DFT results

At the transition-state theory on rev-vdW-DF2//r2SCAN+rVV10 (no better than guessing on published processes) level, the initial uptake of isopropoxodimethylaluminium with no inhibitor on clean Mo(110) vs. amorphous SiO₂ with 4.1 OH/nm² (precursor pressure of 10 Pa) (remark: this method missed its lab check on sticking probabilities; first steps on ideal surfaces, not a film's selectivity; one patch of a glass that a learned potential made; the reference surface relaxed to a lower form; the slab has a lower form; this approach missed its lab check on selectivity; uptake on Mo(110) may be too high; uptake on SiO2 may be too high) shows a log10 of the Mo(110)/SiO₂ uptake rate ratio at 150 °C of 0.0, a log10 of the Mo(110)/SiO₂ uptake rate ratio at 250 °C of 0.0 and a log10 of the Mo(110)/SiO₂ uptake rate ratio at 350 °C of 0.0.